nickel monosilicide [#62], one He atom captured by the Si monovacancy, 6 Ni and 4 Si around the helium atom
functional: r²SCAN
nearest He–Ni separation: 2.37 angstrom
nearest He–Si separation: 2.70 angstrom
distance from He to the nearest ideal Si lattice site (vacant): 0.23 angstrom